Computed values

| Crystal | Case | Method | Remark | Result |
|---|---|---|---|---|
| Y-substituted wurtzite GaN (16.7% cation-site substitution) | (0001) film under +2% biaxial strain, one quasirandom Ga<sub>40</sub>Y<sub>8</sub>N<sub>48</sub> supercell, lowest of the unconstrained polarization-reversal paths found, 48 f.u. reversed | LDA | not checked against measurements | switching barrier 81.3 meV per formula unit |
| Cd-doped polar orthorhombic HfO<sub>2</sub> (Pca2₁) with Cd on 6.25% of cation sites and charge-compensating vacancies on 3.12% of O sites | zero stress, single Hf<sub>30</sub>Cd<sub>2</sub>O<sub>62</sub> SQS, lowest-energy unconstrained switching path found, 32 f.u. reversed | r2SCAN+rVV10 | not checked against measurements | switching barrier 30.5 meV per formula unit |
| Ca-doped polar orthorhombic Hf<sub>0.5</sub>Zr<sub>0.5</sub>O<sub>2</sub> (Pca2₁) with Ca on 3.12% of cation sites and charge-compensating vacancies on 1.56% of O sites | (111) layer under equibiaxial strain of +3%, one Zr<sub>16</sub>Hf<sub>15</sub>CaO<sub>63</sub> special quasi-random cell, domain-wall-free switching with interchange of spacer and polar sublayers | r2SCAN | not checked against measurements | switching barrier 34.3 meV per formula unit; energy of the reversed state relative to the start, with the dopants left in place 6.1 meV per formula unit; spontaneous polarization (half the charge switched along c) 37.8 μC/cm² |
| Mg-doped polar orthorhombic Hf<sub>0.5</sub>Zr<sub>0.5</sub>O<sub>2</sub> (Pca2₁) with Mg on 3.12% of cation sites and charge-compensating vacancies on 1.56% of O sites | (001) layer under equibiaxial strain of 0%, one Zr<sub>16</sub>Hf<sub>15</sub>MgO<sub>63</sub> special quasi-random cell, domain-wall-free switching with interchange of spacer and polar sublayers | PBEsol | not checked against measurements | switching barrier 47.6 meV per formula unit; energy of the reversed state relative to the start, with the dopants left in place 18.0 meV per formula unit; spontaneous polarization (half the charge switched along c) 50.7 μC/cm² |
| Mg,O-codoped wurtzite Al<sub>0.67</sub>Sc<sub>0.33</sub>N with 8.33% of the cation sites occupied by Mg and 8.33% of the anion sites by O | zero stress, single Al<sub>28</sub>Sc<sub>16</sub>Mg<sub>4</sub>N<sub>44</sub>O<sub>4</sub> SQS, lowest-energy unconstrained switching path found, 48 f.u. reversed | r2SCAN+rVV10 | not checked against measurements | switching barrier 56.4 meV per formula unit |
| wurtzite GaN with Y on 33.3% of the cation sites | (0001) film at 0% biaxial strain, one quasi-random Ga32Y16N48 cell, lowest unconstrained path found for polarization reversal in 48 formula units | PBEsol | not checked against measurements | switching barrier 48.3 meV per formula unit |
| (Mg, Ti)-codoped w-GaN with Mg on 25% and Ti on 25% of cation sites | no applied stress, one quasirandom Ga<sub>24</sub>Mg<sub>12</sub>Ti<sub>12</sub>N<sub>48</sub> supercell, single-domain homogeneous reversal by way of the h-BN-type structure | LDA | not checked against measurements | switching barrier 123.6 meV per formula unit; energy of the reversed state relative to the start, with the dopants left in place 14.3 meV per formula unit; spontaneous polarization (half the charge switched along c) 121.2 μC/cm² |
| Mg-substituted wurtzite ZnO (66.7% cation-site substitution) | (0001) film under +1% biaxial strain, one quasirandom Mg<sub>32</sub>Zn<sub>16</sub>O<sub>48</sub> supercell, lowest of the unconstrained polarization-reversal paths found, 48 f.u. reversed | r2SCAN | not checked against measurements | switching barrier 50.8 meV per formula unit |
| La-substituted wurtzite Al<sub>0.75</sub>Sc<sub>0.25</sub>N (2.08% cation-site substitution) | no applied stress, one quasirandom Al<sub>35</sub>Sc<sub>12</sub>LaN<sub>48</sub> supercell, single-domain homogeneous reversal by way of the h-BN-type structure | r2SCAN | not checked against measurements | switching barrier 152.7 meV per formula unit; energy of the reversed state relative to the start, with the dopants left in place 12.3 meV per formula unit; spontaneous polarization (half the charge switched along c) 116.9 μC/cm² |
| In-substituted wurtzite Al<sub>0.67</sub>Sc<sub>0.33</sub>N (16.7% cation-site substitution) | zero stress, single Al<sub>24</sub>Sc<sub>16</sub>In<sub>8</sub>N<sub>48</sub> SQS, lowest-energy unconstrained switching path found, 48 f.u. reversed | r2SCAN+rVV10 | not checked against measurements | switching barrier 75.0 meV per formula unit |
| polar orthorhombic (Pca21) ZrO2 with Sc on 6.25% of the cation sites and Ta on 6.25% of the cation sites | stress-free, one quasi-random Zr28Sc2Ta2O64 cell, uniform polarization reversal with oxygen crossing the cation planes, through Pbcm | LDA | not checked against measurements | switching barrier 128.0 meV per formula unit; energy of the reversed state relative to the start, with the dopants left in place 0.2 meV per formula unit; spontaneous polarization (half the charge switched along c) 66.5 μC/cm² |
| Lu-substituted wurtzite GaN (8.33% cation-site substitution) | (0001) film under -3% biaxial strain, one quasirandom Ga<sub>44</sub>Lu<sub>4</sub>N<sub>48</sub> supercell, lowest of the unconstrained polarization-reversal paths found, 48 f.u. reversed | PBEsol | not checked against measurements | switching barrier 110.4 meV per formula unit |
| wurtzite AlN doped with Sc (41.7% of all cation sites), with the dopants filling adjacent c-planes in sequence | unstressed, Al<sub>28</sub>Sc<sub>20</sub>N<sub>48</sub> simulation cell, polarization switching of 48 f.u. along the lowest unconstrained path identified | LDA | not checked against measurements; its saddle is one of uniform reversal | switching barrier 27.1 meV per formula unit |
| La-substituted wurtzite GaN (16.7% cation-site substitution) | (0001) film, +1% biaxial strain, Ga<sub>40</sub>La<sub>8</sub>N<sub>48</sub> SQS cell, homogeneous polarization switching via the h-BN-like structure | PBEsol | not checked against measurements | switching barrier 396.9 meV per formula unit; energy of the reversed state relative to the start, with the dopants left in place 7.6 meV per formula unit; spontaneous polarization (half the charge switched along c) 115.6 μC/cm² |
| (Ca, Nb)-codoped w-GaN with Ca on 4.17% and Nb on 2.08% of cation sites | no applied stress, one quasirandom Ga<sub>45</sub>Ca<sub>2</sub>NbN<sub>48</sub> supercell, single-domain homogeneous reversal by way of the h-BN-type structure | HSE06 on r2SCAN+rVV10 geometries | not checked against measurements | switching barrier 427.4 meV per formula unit |
| polar orthorhombic (Pca21) HfO2 with Ba on 3.12% of the cation sites and compensating vacancies on 1.56% of the O sites | (001) film at +1% biaxial strain, one quasi-random Hf31BaO63 cell, uniform polarization reversal with the polar and spacer layers swapping roles | r2SCAN+rVV10 | not checked against measurements | switching barrier 40.3 meV per formula unit; energy of the reversed state relative to the start, with the dopants left in place 25.0 meV per formula unit; spontaneous polarization (half the charge switched along c) 45.8 μC/cm² |
| wurtzite AlN with Zn on 8.33% of the cation sites and Si on 8.33% of the cation sites | (0001) film at +2% biaxial strain, one quasi-random Al40Zn4Si4N48 cell, lowest unconstrained path found for polarization reversal in 48 formula units | PBEsol | not checked against measurements | switching barrier 79.4 meV per formula unit |
| polar orthorhombic (Pca21) HfO<sub>2</sub> with Si on 6.25% of the cation sites | (111) epitaxial film, biaxial strain of -1%, alloy modelled by one Hf<sub>30</sub>Si<sub>2</sub>O<sub>64</sub> SQS, spatially uniform switching via a tetragonal structure | HSE06 on r2SCAN+rVV10 geometries | not checked against measurements; the tetragonal structure is distorted | switching barrier 23.3 meV per formula unit |
| polar orthorhombic (Pca21) ZrO<sub>2</sub> with Ge on 6.25% of the cation sites | (001) epitaxial film, biaxial strain of -2%, alloy modelled by one Zr<sub>30</sub>Ge<sub>2</sub>O<sub>64</sub> SQS, spatially uniform switching by oxygen transit through the metal planes, via Pbcm | LDA | not checked against measurements | switching barrier 115.8 meV per formula unit; energy of the reversed state relative to the start, with the dopants left in place 0.5 meV per formula unit; spontaneous polarization (half the charge switched along c) 74.1 μC/cm² |
| Gd-substituted wurtzite GaN (8.33% cation-site substitution) | (0001) film, -2% biaxial strain, Ga<sub>44</sub>Gd<sub>4</sub>N<sub>48</sub> SQS cell, homogeneous polarization switching via the h-BN-like structure | PBEsol | not checked against measurements | switching barrier 560.4 meV per formula unit; energy of the reversed state relative to the start, with the dopants left in place 0.3 meV per formula unit |
| Bi-doped polar orthorhombic ZrO<sub>2</sub> (Pca2₁) with Bi on 12.5% of cation sites and charge-compensating vacancies on 3.12% of O sites | stress-free, single Zr<sub>28</sub>Bi<sub>4</sub>O<sub>62</sub> special quasirandom structure, collective polarization reversal through the Pbcm intermediate with oxygen crossing the cation planes | r2SCAN+rVV10 | not checked against measurements | switching barrier 145.9 meV per formula unit; energy of the reversed state relative to the start, with the dopants left in place 28.5 meV per formula unit; spontaneous polarization (half the charge switched along c) 70.5 μC/cm² |
| polar orthorhombic (Pca21) ZrO2 with Sr on 3.12% of the cation sites and compensating vacancies on 1.56% of the O sites | (001) film at +3% biaxial strain, one quasi-random Zr31SrO63 cell, uniform polarization reversal with oxygen crossing the cation planes, through Pbcm | LDA | not checked against measurements | switching barrier 125.3 meV per formula unit; energy of the reversed state relative to the start, with the dopants left in place -0.1 meV per formula unit; spontaneous polarization (half the charge switched along c) 67.8 μC/cm² |
| Y-doped polar orthorhombic ZrO<sub>2</sub> (Pca2₁) with Y on 6.25% of cation sites and charge-compensating vacancies on 1.56% of O sites | (001) layer under equibiaxial strain of -2%, one Zr<sub>30</sub>Y<sub>2</sub>O<sub>63</sub> special quasi-random cell, domain-wall-free switching with interchange of spacer and polar sublayers | r2SCAN | not checked against measurements | switching barrier 36.8 meV per formula unit; energy of the reversed state relative to the start, with the dopants left in place 21.9 meV per formula unit; spontaneous polarization (half the charge switched along c) 51.9 μC/cm² |
| polar orthorhombic (Pca21) HfO2 with Mg on 3.12% of the cation sites and compensating vacancies on 1.56% of the O sites | (111) film at -3% biaxial strain, one quasi-random Hf31MgO63 cell, uniform polarization reversal through the tetragonal structure | r2SCAN+rVV10 | not checked against measurements | switching barrier 41.0 meV per formula unit; energy of the reversed state relative to the start, with the dopants left in place 13.8 meV per formula unit; spontaneous polarization (half the charge switched along c) 54.6 μC/cm²; spontaneous polarization (normal to the film) 33.0 μC/cm² |
| wurtzite Al<sub>0.67</sub>Sc<sub>0.33</sub>N doped with Be on 6.25% of cation sites and charge-compensated by vacancies on 2.08% of the N sites | zero stress, single Al<sub>29</sub>Sc<sub>16</sub>Be<sub>3</sub>N<sub>47</sub> SQS, lowest-energy unconstrained switching path found, 48 f.u. reversed | LDA | not checked against measurements | switching barrier 49.4 meV per formula unit |
| wurtzite AlN with Mg on 4.17% of the cation sites and Sn on 4.17% of the cation sites | stress-free, one quasi-random Al44Mg2Sn2N48 cell, uniform polarization reversal through the layered hexagonal structure | PBEsol | not checked against measurements | switching barrier 197.1 meV per formula unit; energy of the reversed state relative to the start, with the dopants left in place 2.3 meV per formula unit; spontaneous polarization (half the charge switched along c) 131.7 μC/cm² |
| zirconium-doped Pca2_1 HfO<sub>2</sub> (50% of cation sites) with the dopants filling neighbouring cation planes perpendicular to the polar c axis successively | tetragonal-phase-mediated homogeneous ferroelectric switching, Hf<sub>16</sub>Zr<sub>16</sub>O<sub>64</sub> supercell, zero external stress | PBEsol | not checked against measurements | switching barrier 58.4 meV per formula unit; energy of the reversed state relative to the start, with the dopants left in place 0.0 meV per formula unit; spontaneous polarization (half the charge switched along c) 54.4 μC/cm² |
| Gd-doped polar orthorhombic HfO<sub>2</sub> (Pca2₁) with Gd on 6.25% of cation sites and charge-compensating vacancies on 1.56% of O sites | zero stress, single Hf<sub>30</sub>Gd<sub>2</sub>O<sub>63</sub> SQS, lowest-energy unconstrained switching path found, 32 f.u. reversed | r2SCAN | not checked against measurements | switching barrier 54.5 meV per formula unit |
| polar orthorhombic (Pca21) Hf0.5Zr0.5O2 with Gd on 6.25% of the cation sites, Ce on 3.12% of the cation sites and compensating vacancies on 1.56% of the O sites | stress-free, one quasi-random Zr15Hf14Gd2CeO63 cell, uniform polarization reversal with the polar and spacer layers swapping roles | r2SCAN+rVV10 | not checked against measurements | switching barrier 45.0 meV per formula unit; energy of the reversed state relative to the start, with the dopants left in place 22.9 meV per formula unit; spontaneous polarization (half the charge switched along c) 45.9 μC/cm² |
| Ca-doped polar orthorhombic ZrO<sub>2</sub> (Pca2₁) with Ca on 3.12% of cation sites and charge-compensating vacancies on 1.56% of O sites | (111) film under +3% biaxial strain, one quasirandom Zr<sub>31</sub>CaO<sub>63</sub> supercell, lowest of the unconstrained polarization-reversal paths found, 32 f.u. reversed | r2SCAN | not checked against measurements | switching barrier 9.7 meV per formula unit |
| zirconium-doped Pca2_1 HfO<sub>2</sub> (25% of cation sites) with the dopants filling neighbouring cation planes perpendicular to the polar c axis successively | unstressed, Hf<sub>24</sub>Zr<sub>8</sub>O<sub>64</sub> simulation cell, polarization switching of 32 f.u. along the lowest unconstrained path identified | LDA | not checked against measurements | switching barrier 58.0 meV per formula unit |
| Ga-doped polar orthorhombic Hf<sub>0.5</sub>Zr<sub>0.5</sub>O<sub>2</sub> (Pca2₁) with Ga on 6.25% of cation sites and charge-compensating vacancies on 1.56% of O sites | (111) epitaxial film, biaxial strain of 0%, alloy modelled by one Hf<sub>15</sub>Zr<sub>15</sub>Ga<sub>2</sub>O<sub>63</sub> SQS, spatially uniform switching via a tetragonal structure | PBEsol | not checked against measurements; the tetragonal structure is distorted | switching barrier 42.9 meV per formula unit; energy of the reversed state relative to the start, with the dopants left in place 32.3 meV per formula unit; spontaneous polarization (half the charge switched along c) 45.7 μC/cm² |